Computed values

KCr3S5 (space group C2/m) by HSE -> E_g^HSE06 1.51 eV
Nb2Cu3Tl3S8 (space group C2) by HSE -> E_g^HSE06 2.44 eV
MoFeLaO6 (space group P21/m) by HSE -> E_g^HSE06 2.86 eV
MnSi2B2O8 (space group P-3) by HSE -> E_g^HSE06 6.71 eV
Fe2LiF6 (space group P2) by HSE -> E_g^HSE06 1.34 eV
Cr2SbAsO6 (space group R3) by HSE -> E_g^HSE06 3.98 eV
VCrLiO3 (space group C2) by HSE -> E_g^HSE06 2.67 eV
alpha-sodium manganese dioxide by HSE -> E_g^HSE06 3.61 eV
OsMn2Li3O6 (space group C2/m) by HSE -> E_g^HSE06 1.08 eV
Eu2HF3 (space group Pmn21) by HSE -> E_g^HSE06 3.22 eV
CrAl3O6 (space group R32) by HSE -> E_g^HSE06 5.60 eV
VCrLiTe3 (space group R-3) by HSE -> E_g^HSE06 0.42 eV